Computed values

Si: the Si(001) surface with 3 Cl, 1 P and 1 Si added, structure 96d2e9 | PBEsol | energy referenced to the starting point 0.38 eV
HfO2: the (−111) surface of monoclinic HfO2 with 1 N, 1 O and 2 H added, structure dd53fe | PBEsol | energy referenced to the starting point -0.36 eV
SiO2: α-quartz with 1 N and 2 H added, and 1 O removed, structure 5e69fa | PBEsol | energy referenced to the starting point -0.45 eV
SiC: 4H-SiC with 2 O and 1 H added, structure ed90e3 | PBEsol | energy referenced to the starting point -1.71 eV
Al2O3: the α-Al2O3(0001) surface with 2 Cl and 2 H added, structure 08b7dd | r2SCAN meta-GGA | energy referenced to the starting point 0.01 eV
CdTe: CdTe with 1 As and 3 Se added, and 3 Te removed, in charge state +1, structure 83945c | PBEsol | energy referenced to the starting point 0.16 eV
Ge: germanium with 3 O added, structure 4ce5cf | PBEsol | energy referenced to the starting point -4.47 eV
GaN: GaN with 1 C added and 2 N removed, in charge state −1, structure 9bb07c | PBEsol | energy referenced to the starting point -4.40 eV
TiN: the TiN(001) surface with 1 Cl, 1 O and 1 H added, and 1 Ti removed, structure b90c6d | PBEsol | energy referenced to the starting point 0.69 eV
ZrO2: monoclinic ZrO2 with 1 N and 3 H added, and 2 O removed, in charge state +2, structure b7592f | PBEsol | energy referenced to the starting point -4.35 eV
MgO: MgO with 1 B, 1 C and 1 H added, and 1 O removed, in charge state +2, structure e5d638 | PBEsol | energy referenced to the starting point -2.22 eV